Calculated properties

Q: What does r²SCAN+rVV10 give for monoclinic In2SiS5 in C2/m, no. 12?
A: The energy of formation is -0.75 eV/atom.